Computed values

Q: What does HSE06 ΔSCF on r²SCAN geometries give for an In atom (neighbours O at 2.04, 2.06, 2.07 and 2.12 Å; nearest metal Zn at 3.31 Å; 2.55 Å from the defect) at an O vacancy (charge +2; the missing O was bonded to 3 In and 1 Ga; nearest metals Ga at 2.1 Å, In at 2.4 Å, In at 2.4 Å, In at 2.6 Å and In at 3.1 Å) in InGaZnO4 (amorphous, low density, 5.53 g/cm³) (remark: not checked against measurements; a learned potential made the glass; without the cell's charged background, about 0.2 eV higher per unit of positive charge)?
A: The EB(In 3d) − ⟨EB(In 3d, defect-free film)⟩ is 0.88 eV.